am-InGaZnO₄, Zn atom (bonded to 4 O; 3.43 Å from the defect) at interstitial H (charge -1; as a hydroxyl; nearest metals Ga at 2.3 Å, Ga at 2.5 Å, Zn at 2.8 Å, In at 2.9 Å and In at 3.0 Å) / HSE06 on r2SCAN geometries (remark: such values missed their lab check; a learned potential made the glass; it may ionize in a larger cell; metals trap two of the electrons, and in HSE06 such forms are almost never as stable as charge +1; includes a lasting rearrangement of the glass) / C_Q(⁶⁷Zn): 24.0 MHz
reaction acac* → CH₃C(O)CHC(CH₂)O* + H* on Ni/Si-terminated NiSi(111), acac: acetylacetonate / rev-vdW-DF2 (remark: not checked against measurements) / reaction energy with each species adsorbed separately: -0.23 eV
substitutional Si at a top-layer Ni site of the Ni-terminated δ-Ni₂Si(100) surface, indexed with b < a < c / rev-vdW-DF2 / Si height above the topmost atoms of the clean surface: 0.11 angstrom / Si displacement from the ideal lattice site: 0.15 angstrom / distance between Si and its nearest Si neighbour: 2.48 angstrom / Si–Ni nearest-neighbour distance: 2.49 angstrom / net charge on silicon (Bader partitioning): 0.15 e / maximum displacement of the host atoms: 0.34 angstrom
β-Si₃N₄(0001) surface terminated with 6.0 NH₂ and 6.0 NH per nm², band of the Si-N stretch of NH2 bonded to Si (mixed with the motion of the slab's own bonds; one mode per cell) at the reacting site before the step N-H* + Si(nPr)Cl3 → N-Si(nPr)Cl2* + HCl, supercell cross-section 1.5 nm² / PBEsol / d_avg of the bonds involved in the stretching mode: 1.732 angstrom
shorted MIM capacitor with a wurtzite Al₀.₆₇Sc₀.₃₃N(0001) dielectric and W(110) electrodes, 8 cation layers thick, ordered alloy with zigzag minority-cation chains, bcc W strained to match the film, abrupt interfaces, single domain / PBEsol on r2SCAN+rVV10 geometries (remark: not checked against measurements) / E_z in the film (+z along the out-of-plane polarization): 2.7 MV/cm
α-aluminium oxide, Hf substituting for Al (Hf_Al), zero net charge, N↑ − N↓ = 1 / r²SCAN / on-site IFC of Hf (softest axis): 18.2 eV/Å² / Hf self-force constant in the principal direction of intermediate stiffness: 32.9 eV/Å² / maximum principal value of the onsite force-constant tensor Φ_ii of the hafnium atom: 32.9 eV/Å²
aqueous cleavage of the As-O bond of As(OH)2-OAs(OH)2 (a cluster model of the native oxide of a III-V compound of As) by H2O2 (keeping its O-O bond), 3 additional explicit water molecules, 1 M etchant, direct pathway without adduct formation / ωB97M-V/SMD//B3LYP-D4 (remark: this method missed its lab check) / ΔE_el(separated reactants → reactant complex): -47.5 kJ/mol / electronic energy of the transition state relative to the separated reactants (As-O forms, As-O breaks and H transfer): 44.0 kJ/mol / ΔE_elec of the product complex vs. separated reactants: -29.8 kJ/mol
reaction GeClI₃(g) + e⁻ → GeClI₂⁻(g) + I(g) / ωB97M-V//ωB97X-D3(BJ) (remark: not checked against measurements) / 0 K thermochemical threshold energy: -1.57 eV